a Hf<sub>3</sub>AlN(001) contact on CaHI(001) was studied in r²SCAN+rVV10 with HSE06 band edges (remark: this method failed a lab check: a barrier's change between two metals on one substrate), where its n-type barrier height equals 0.49 eV and its p-type barrier height equals 3.43 eV.